DFT results

Crystal & System & Functional & Remark & Log10 of the rate constant of crossing the barrier in s⁻¹ (from the adsorbed state, 25 °C) & Log10 of the rate constant of crossing the barrier in s⁻¹ (from the adsorbed state, 250 °C) & Log10 of the rate constant of crossing the barrier in s⁻¹ (from the adsorbed state, 600 °C) \\
\hline
Si(111) with one Cl bonded to every outermost Si atom & etch step (*Si)3SiCl + H2O(g) + H2O(g) → (*Si)3Si(OH) + HCl(g) + H2O(g) (H2O replacing Cl, with a second H2O as the proton's relay), A = 1.15 nm² per surface cell & transition-state theory on HSE06-D3(BJ)//r2SCAN+rVV10 & r2SCAN+rVV10 missed its lab check on barriers & -6.0 & 0.8 & 4.4 \\